| crystal | symmetry | system | functional | result |
|---|---|---|---|---|
| magnesium rhodium boride MgRh3B | #5 | Cd atom occupying a Mg lattice site, 1 in 6 | r2SCAN+SOC | density of states within about 0.4 eV of the Fermi level 0.639 states/eV per atom |
| Ta-Nb-Mo compound TaNb2Mo5 | #139 | - | MGGAC | density of states within about 0.4 eV of the Fermi level 0.566 states/eV per atom |
| Fe-Co-Ni compound FeCo8Ni3 | #162 | neutral Ni on the Co site (next to 8 Co, 1 Fe and 3 Ni), 36-atom cell | PBEsol | density of states within about 0.4 eV of the Fermi level 1.098 states/eV per atom; spin polarisation near the Fermi level -57.17 %; net spin moment of the cell 51.43 μB; largest spin moment on one atom 2.479 μB |
| La-Ga-Al compound La4Ga2Al | #166 | Sn atom occupying a Ga lattice site, 1 in 8 | r²SCAN | density of states within about 0.4 eV of the Fermi level 0.878 states/eV per atom |